First-principles data

Formula & System & Method & Remark & Desorption energy of the etch product [eV] \\
\hline
fluorinated rutile SnO$_{2}$(110) slab with 9.3 surface F per nm² & reaction Sn(OiPr)* + 3 F* → Sn vacancy + SnF3(OiPr)(g) at a top Sn atom (originally bonded to 5 O and 1 F), simulation cell with a 1.29 nm² cross-section parallel to the surface & HSE06-D3(BJ)//r2SCAN+rVV10 & not checked against measurements; a state may be metastable; sensitive to the slab's thickness & 5.77 \\
YF$_{3}$(010) + 1 YF$_{3}$ unit & reaction YCl2* + F* → YFCl2(g) at the added Y atom (originally bonded to 6 F), simulation cell with a 1.66 nm² cross-section parallel to the surface & HSE06-D3(BJ)//r2SCAN+rVV10 & not checked against measurements & 3.08 \\
MgCl$_{2}$ surface with (10$\bar{1}$4) orientation & reaction Mg(SCH3)* + Cl* → Mg vacancy + MgCl(SCH3)(g) at a top Mg atom (originally bonded to 5 Cl), simulation cell with a 1.56 nm² cross-section parallel to the surface & HSE06-D3(BJ)//r2SCAN+rVV10 & not checked against measurements & 3.82 \\
fluorinated (111) surface of cubic bixbyite Y$_{2}$O$_{3}$, 3.1 F atoms/nm² & reaction Y(PMe3)* + 3 F* → Y vacancy + YF3(PMe3)(g) at a top Y atom (originally bonded to 3 O and 3 F), simulation cell with a 1.94 nm² cross-section parallel to the surface & r2SCAN+rVV10 & not checked against measurements; a state may be metastable & 8.23 \\
fluorinated MgO(111), with 13.1 F per nm² & reaction Mg* + 2 F* → Mg vacancy + MgF2(g) at a top Mg atom (originally bonded to 3 O and 3 F), simulation cell with a 1.22 nm² cross-section parallel to the surface & RPBE//r2SCAN+rVV10 & not checked against measurements & 5.10 \\
GaF$_{3}$(01$\bar{1}$2) at its fivefold site & reaction GaH2* + F* → Ga vacancy + GaH2F(g) at a top Ga atom (originally bonded to 5 F), simulation cell with a 2.01 nm² cross-section parallel to the surface & HSE06-D3(BJ)//r2SCAN+rVV10 & not checked against measurements; a state may be metastable & 2.68 \\
LiF surface with (100) orientation & reaction Li(NH2)* → Li vacancy + Li(NH2)(g) at a top Li atom (originally bonded to 5 F), simulation cell with a 1.18 nm² cross-section parallel to the surface & RPBE//r2SCAN+rVV10 & not checked against measurements & 2.48 \\
fluorinated α-Al$_{2}$O$_{3}$ (0001) surface with an F coverage of 10.2 nm⁻² & reaction Al(acnac)2* + F* → Al vacancy + AlF(acnac)2(g) (acnac = 4-iminopent-2-en-2-olate) at a top Al atom (originally bonded to 3 F and 3 O), surface: rebuilt, cell area: 1.37 nm² & RPBE//r2SCAN+rVV10 & not checked against measurements; the surface has many rebuilt forms, and lower ones may exist & 2.86 \\
CaF$_{2}$ surface with (111) orientation & reaction CaBr2* → Ca vacancy + CaBr2(g) at a top Ca atom (originally bonded to 7 F), simulation cell with a 1.52 nm² cross-section parallel to the surface & HSE06-D3(BJ)//r2SCAN+rVV10 & not checked against measurements; a state may be metastable & 6.40 \\
(111)-oriented β-PbF$_{2}$ surface & reaction Pb(CH3)2* → Pb vacancy + Pb(CH3)2(g) at a top Pb atom (originally bonded to 7 F), simulation cell with a 1.35 nm² cross-section parallel to the surface & ωB97M-V//r2SCAN+rVV10 & not checked against measurements; may include a rearrangement of the surface; the vacancy's form may be peculiar to r2SCAN+rVV10 & 0.92 \\
bare NiO(100) & reaction NiCl2(PMe3)2* + 2 H* (on O) → Ni vacancy holding 2 H + NiCl2(PMe3)2(g) at a top Ni atom (originally bonded to 5 O), 1.38 nm² cell & rev-vdW-DF2//r2SCAN+rVV10 & not checked against measurements; another spin state is close in energy & 1.54 \\
CoCl2(10-14) & reaction Co(N2H4)* + 2 Cl* → Co vacancy + CoCl2(N2H4)(g) at a top Co atom (originally bonded to 5 Cl), 1.49 nm² cell & RPBE//r2SCAN+rVV10 & not checked against measurements; its electronic state is in doubt & 0.55 \\
FeCl$_{2}$ surface with (10$\bar{1}$4) orientation & reaction Fe(CH3CN)* + 2 Cl* → Fe vacancy + FeCl2(CH3CN)(g) at a top Fe atom (originally bonded to 5 Cl), simulation cell with a 1.50 nm² cross-section parallel to the surface & HSE06-D3(BJ)//r2SCAN+rVV10 & not checked against measurements; includes a rearrangement of the surface; the vacancy's form may be peculiar to r2SCAN+rVV10 & 3.36 \\
LaCl3(10-10) & reaction LaI2* + Cl* → La vacancy + LaClI2(g) at a top La atom (originally bonded to 8 Cl), 1.96 nm² cell & ωB97M-V//r2SCAN+rVV10 & not checked against measurements & 5.62 \\
β-ZrF$_{4}$(100) decorated with a single ZrF$_{4}$ unit & reaction Zr(NH2)4* → Zr(NH2)4(g) at the added Zr atom (originally bonded to 6 F), simulation cell with a 1.54 nm² cross-section parallel to the surface & HSE06-D3(BJ)//r2SCAN+rVV10 & not checked against measurements; a state may be metastable & 3.59 \\
SrF$_{2}$ surface with (111) orientation & reaction Sr(CF3COO)* + F* → Sr vacancy + SrF(CF3COO)(g) at a top Sr atom (originally bonded to 7 F), simulation cell with a 1.29 nm² cross-section parallel to the surface & rev-vdW-DF2//r2SCAN+rVV10 & not checked against measurements & 5.75 \\
LaF$_{3}$ surface with (0001) orientation & reaction La(NH2)2* + F* → La vacancy + LaF(NH2)2(g) at a top La atom (originally bonded to 9 F), simulation cell with a 1.33 nm² cross-section parallel to the surface & RPBE//r2SCAN+rVV10 & not checked against measurements; a state may be metastable & 2.77 \\
α-AlF3(01-12) with one added AlF3 unit & reaction Al(OH)* + 2 F* → AlF2(OH)(g) at the added Al atom (originally bonded to 5 F), 1.92 nm² cell & RPBE//r2SCAN+rVV10 & not checked against measurements & 2.11 \\
bare (110) surface of rutile TiO$_{2}$ & reaction Ti(tfac)4* + 4 H* (on O) → Ti vacancy holding 4 H + Ti(tfac)4(g) (tfac = trifluoroacetylacetonate) at a top Ti atom (originally bonded to 5 O), simulation cell with a 1.15 nm² cross-section parallel to the surface & ωB97M-V//r2SCAN+rVV10 & not checked against measurements; crowded by its periodic images; sensitive to the slab's thickness & 3.29 \\
MgF$_{2}$ surface with (110) orientation & reaction Mg(C2H5)2* → Mg vacancy + Mg(C2H5)2(g) at a top Mg atom (originally bonded to 5 F), simulation cell with a 1.58 nm² cross-section parallel to the surface & ωB97M-V//r2SCAN+rVV10 & not checked against measurements & 3.08 \\
bare hexagonal La2O3(0001) & reaction La(CH3COO)3* + 3 H* (on O) → La vacancy holding 3 H + La(CH3COO)3(g) at a top La atom (originally bonded to 6 O), 1.20 nm² cell & RPBE//r2SCAN+rVV10 & not checked against measurements; a state may be metastable & 1.13 \\
fluorinated monoclinic HfO2(-111), with 18.3 F per nm² & reaction Hf(NH3)* + 4 F* → Hf vacancy + HfF4(NH3)(g) at a top Hf atom (originally bonded to 6 F; already out on the surface, 6.3 Å from its lattice site), in a rebuilt form of the surface, 1.31 nm² cell & ωB97M-V//r2SCAN+rVV10 & not checked against measurements; the surface has many rebuilt forms, and lower ones may exist; the surface is metastable, as it has a lower form & 3.07 \\
FeF$_{3}$(01$\bar{1}$2) at its fivefold site & reaction FeCl3* → Fe vacancy + FeCl3(g) at a top Fe atom (originally bonded to 5 F), simulation cell with a 1.33 nm² cross-section parallel to the surface & rev-vdW-DF2//r2SCAN+rVV10 & not checked against measurements; a state may be metastable & 2.04 \\
MnCl2(10-14) & reaction Mn(CH3COO)* + Cl* → Mn vacancy + MnCl(CH3COO)(g) at a top Mn atom (originally bonded to 5 Cl), 1.58 nm² cell & ωB97M-V//r2SCAN+rVV10 & not checked against measurements & 3.17 \\
alpha-PdCl$_{2}$(110) & reaction Pd(Me2amd)* + Cl* → Pd vacancy + PdCl(Me2amd)(g) (Me2amd = N,N'-dimethylacetamidinate) at a top Pd atom (originally bonded to 4 Cl), simulation cell with a 1.55 nm² cross-section parallel to the surface & RPBE//r2SCAN+rVV10 & not checked against measurements & 1.42 \\
fluorinated bixbyite In2O3(111), with 3.4 F per nm² & reaction In(dmae)* + 2 F* → In vacancy + InF2(dmae)(g) (dmae = 2-dimethylaminoethoxide) at a top In atom (originally bonded to 3 O and 3 F), 1.78 nm² cell & ωB97M-V//r2SCAN+rVV10 & not checked against measurements & 6.58 \\
ScF$_{3}$(100) at its fivefold site & reaction Sc(NMe3)2* + 3 F* → Sc vacancy + ScF3(NMe3)2(g) at a top Sc atom (originally bonded to 5 F), simulation cell with a 1.62 nm² cross-section parallel to the surface & RPBE//r2SCAN+rVV10 & not checked against measurements; a state may be metastable; includes a rearrangement of the surface; the vacancy's form may be peculiar to r2SCAN+rVV10 & 1.12 \\
ZnF$_{2}$ surface with (101) orientation & reaction Zn(CH3)2* → Zn vacancy + Zn(CH3)2(g) at a top Zn atom (originally bonded to 5 F), simulation cell with a 1.32 nm² cross-section parallel to the surface & r2SCAN+rVV10 & not checked against measurements; a state may be metastable & 1.22 \\
CuBr surface with (110) orientation & reaction Cu(PMe3)* + Br* → Cu vacancy + CuBr(PMe3)(g) at a top Cu atom (originally bonded to 3 Br), simulation cell with a 1.78 nm² cross-section parallel to the surface & HSE06-D3(BJ)//r2SCAN+rVV10 & not checked against measurements; the whole slab distorted, so it may not be the real surface & 2.42 \\
CuCl surface with (110) orientation & reaction Cu(NH2)* → Cu vacancy + Cu(NH2)(g) at a top Cu atom (originally bonded to 3 Cl), simulation cell with a 1.60 nm² cross-section parallel to the surface & HSE06-D3(BJ)//r2SCAN+rVV10 & not checked against measurements; the whole slab distorted, so it may not be the real surface & 3.47 \\
CrF$_{3}$(01$\bar{1}$2) at its fivefold site & reaction Cr(hfac)2* + F* → Cr vacancy + CrF(hfac)2(g) at a top Cr atom (originally bonded to 5 F), simulation cell with a 1.27 nm² cross-section parallel to the surface & HSE06-D3(BJ)//r2SCAN+rVV10 & not checked against measurements; a state may be metastable; includes a rearrangement of the surface & 4.76 \\
NiF2(110) & reaction NiI2* → Ni vacancy + NiI2(g) at a top Ni atom (originally bonded to 5 F), 1.20 nm² cell & r2SCAN+rVV10 & not checked against measurements & 3.54 \\